First-principles data

- AlPSZn in Pmn2₁: r²SCAN+rVV10 rigidity modulus 43 GPa, elastic modulus (E) 110 GPa